* TaNb<sub>6</sub>Pd (I4/mmm): r2SCAN field gradient Vzz (Ta) -34.6 ×10²¹ V/m², field gradient's asymmetry (Ta) 0.00, quadrupole coupling size (Ta) 2650 MHz, highest NQR line (Ta) 568 MHz
* RbFeZrS<sub>3</sub> (Cmcm): r2SCAN states at the Fermi level per eV per atom of its element (Fe 3d) 1.02, states at the Fermi level per eV per atom of its element (Zr 4d) 0.17, states at the Fermi level per eV per atom of its element (S 3p) 0.045
* BaAc<sub>2</sub>ZnO<sub>5</sub> (I4/mcm): r2SCAN shifted to the HSE06 gap refractive index at long wavelengths 2.01, electronic permittivity 4.03, refractive index at 589 nm 2.04, birefringence at long wavelengths 0.011, birefringence at 589 nm 0.012, Abbe number 39
* BiMgF<sub>5</sub> (C2/c): r2SCAN quadrupole coupling size (Mg) 5.86 MHz, highest NQR line (Mg) 1.56 MHz
* ScZr<sub>3</sub>C<sub>4</sub> (P2/c): r2SCAN interband ε2 (3 eV) 8.3, interband ε2 (5 eV) 7.7
* KCrP<sub>4</sub>O<sub>12</sub> (C2/m): r2SCAN+U field gradient Vzz (K) 1.13 ×10²¹ V/m², field gradient's asymmetry (K) 0.89, quadrupole coupling size (K) 1.65 MHz, highest NQR line (K) 0.927 MHz, field gradient Vzz (Cr) -1.63 ×10²¹ V/m², field gradient's asymmetry (Cr) 0.88
* OsC3O3I2 (C2/m): r2SCAN+rVV10 mean Bader basin volume (Os) 15.9 Å³, mean Bader basin volume (C) 9.5 Å³, mean Bader basin volume (O) 19.6 Å³, mean Bader basin volume (I) 43.9 Å³
* orthorhombic radium yttrium cobalt oxide (RaY₂CoO₅) (#71): HSE06 theoretical least direct gap 3.53 eV, theoretical band gap with spin-orbit coupling 3.54 eV